Calculated properties

Compound & Case & Functional & Eckart κ(T) for the highest transition state at T = 100 °C & Eckart κ(T) for the highest transition state at T = 200 °C & Eckart κ(T) for the highest transition state at T = 300 °C & Eckart κ(T) for the highest transition state at T = 400 °C \\
\hline
the gas-phase reaction Hf(CH3O)(MeCp)2(CH3) + SiH(NH2)3 → HfH(MeCp)2(CH3) + Si(NH2)3(OCH3) & second reactant: a molecular model of a hydride on nitride; surface modeled: silicon nitride & ωB97M-V//ωB97X-D3(BJ) & 1 & 1 & 1 & 1 \\
the gas-phase protolysis BClI2 + HI → BI3 + HCl & - & ωB97M-V//ωB97X-D3(BJ) & 1.9 & 1.5 & 1.3 & 1.2 \\
gas-phase ligand exchange Pt(CH3)3Cp + Al(CH3)3 → Pt(CH3)4 + Al(CH3)2Cp & - & ωB97M-V//ωB97X-D3(BJ) & 1 & 1 & 1 & 1 \\
TiBr$_{4}$ + GeH$_{4}$ → TiHBr$_{3}$ + GeH$_{3}$Br (gas-phase ligand exchange) & - & ωB97M-V//ωB97X-D3(BJ) & 1 & 1 & 1 & 1 \\
gas-phase reaction Co(acac)2 + BCl$_{3}$ → Co(acac)Cl + BCl$_{2}$OC(CH$_{3}$)(CHC(CH$_{3}$)(O)) & acac: acetylacetonate & ωB97M-V//ωB97X-D3(BJ) & 1 & 1 & 1 & 1 \\
gas-phase silylation Ru(Me-amd)2(CO)2 + SiH2Cl2 → Ru(Me-amd)(SiHCl2)(CO)2 + HMe-amd & HMe-amd: N,N'-dimethylacetamidine, Me-amd: N,N'-dimethylacetamidinate & ωB97M-V//ωB97X-D3(BJ) & 1 & 1 & 1 & 1 \\
the gas-phase protolysis WHCl5 + H2 → WH2Cl4 + HCl & - & ωB97M-V//ωB97X-D3(BJ) & 1.6 & 1.3 & 1.2 & 1.1 \\